Simulation summary

According to r2SCAN+rVV10, Ba₂Zn₁₁Mn₂As₂Te₆Se₆ [P222₁] has a modulus of elasticity in shear of 27 GPa and a Young modulus of 70 GPa.
At the r2SCAN+U level, NiVCl₆ [R3] (remark: the magnetic order is undecided) shows a net magnetic moment μ of 0.12 μ_B/atom.
At the G0W0 with spin-orbit coupling level, bismuth zinc titanate [P312] shows a calculated electronic band gap of 3.07 eV.
According to DFT (r2SCAN), CuIrO₂ [P1̄] has a volume per atom of 10.9 A^3/atom.